{"compound": "WCr4", "space_group": "I4/m, tetragonal", "system": "neutral interstitial O (O(i)), 25-atom simulation cell", "method": "HSE06", "near-Fermi-level density of states (DOS, window half-width ≈ 0.4 eV) [states/eV per atom]": 0.501}